At the HSE06 level, Ca9In10Ge12O48 [F222] shows a computed smallest direct band-gap energy E_g,dir of 3.92 eV.
According to HSE06, In3SbSe3 [Pm] has a computed smallest direct band-gap energy E_g,dir of 0.95 eV.
At the HSE06 level, Si3C2N6 [R-3c] shows a computed smallest direct band-gap energy E_g,dir of 3.25 eV, a volumetric mass density of 3.29 g/cm^3 and an energy above the convex hull of competing phases of 505 meV per atom.
According to HSE06, Gd2Ti2O5S2 [I4/mmm] has a computed smallest direct band-gap energy E_g,dir of 1.97 eV. Measurements on it find an optical gap of 2.1 eV.
According to HSE06+D3, CsMo6O16F5 [C2] has a computed smallest direct band-gap energy E_g,dir of 3.87 eV, a computed fundamental gap including spin–orbit effects of 3.83 eV, a volumetric mass density of 4.11 g/cm^3 and an energy above the convex hull of competing phases of 81 meV per atom.
According to HSE06, SbO2(OH)·H2O [Pc] has a computed smallest direct band-gap energy E_g,dir of 4.44 eV.
According to HSE06, CsRbBa3IrTa3O13 [Amm2] has a computed smallest direct band-gap energy E_g,dir of 1.89 eV.
According to HSE06, W2O4(P2O7) [Pnma] has a computed smallest direct band-gap energy E_g,dir of 4.46 eV.
At the PBE0 level, CaSiF6 [R-3] shows a computed smallest direct band-gap energy E_g,dir of 10.51 eV and a volumetric mass density of 2.50 g/cm^3. Measurements on CaSiF6 (phase not stated) find a density of 2.66 g/cm³ (291 K).
According to HSE06, BiAlTeO6 [Pna2_1] has a computed smallest direct band-gap energy E_g,dir of 4.58 eV.
At the HSE06 level, Ho2O3 [C2/m] (remark: 4f levels left out) shows a computed smallest direct band-gap energy E_g,dir of 5.84 eV. As measured, Ho2O3 (Ia-3) has a band gap of 5.3 eV.
At the HSE06 level, Si2BP [I-42d] shows a computed smallest direct band-gap energy E_g,dir of 0.95 eV.